1. Fe9Si4C2 (space group I-42m): GGA-PBE lattice constant a 8.375 Å, lattice constant c 4.319 Å
2. ZrSSe (space group P3m1): r2SCAN+rVV10 volume 24.3 Å³/atom
3. CdZnSeTe (space group Pmm2), -2.4% biaxial strain in the (100) plane: BLYP+D3 volume 28.4 Å³/atom
4. Co8NbW2Ti (space group No. 156): GGA-PBEsol density 11.51 g/cm³, mean distance to the nearest neighbour 2.436 Å, lattice constant a 4.645 Å, lattice constant c 7.568 Å, mean distance from the W site to its 16 nearest neighbours 2.751 Å
5. L10 NiCu, under uniaxial strain of +1% in the [100] direction: MEAM (force field) energy relative to the unstrained cell 0.662 meV/atom, uniaxial stress, positive in tension 1.831 GPa
6. 3C-SiC (space group No. 216): GGA-PBE computed smallest direct gap 4.522 eV; vs observed: smallest direct gap = 6.0 eV (cubic, 300 K)
7. Pb3As2O8 (space group No. 5): GGA-PBEsol (remark: doubtful) hole mass (harmonic mean over directions) 2.057 m_e
8. Al3GaIn2N6 (space group No. 8): GGA-PBEsol mean electron mass 0.20 m_e
9. Al2Ga4N5P (space group No. 156), biaxial ε∥ = +1.2%, (0001) plane: GGA-PBE volume 12.9 Å³/atom
10. MoTi3N2 (space group No. 44), under uniaxial strain of +1.5% in the [010] direction: PET-OMAD-S (machine-learned potential) volume 12.1 Å³/atom
11. Ni3PtCo3Mn (space group No. 115): GGA-PBEsol density of states within about 0.2 eV of the Fermi level 1.487 states/eV per atom, spin polarisation near the Fermi level -19.80 %, largest spin moment on one atom 2.536 μB
12. AgAu6Mg5 (space group P3m1): GGA-PBEsol energy of formation -0.17 eV/atom